{"compound": "Ta4Rh3Au", "space_group": "I4/mmm", "method": "DFT-HSE06", "longitudinal speed of sound in a polycrystal [km/s]": 4.840, "transverse speed of sound in a polycrystal [km/s]": 2.425, "elastic Debye temperature [K]": 322.5}